optB88-vdW predicts that Zr2S3Se (P3m1) has a volume of 23.5 Å³/atom.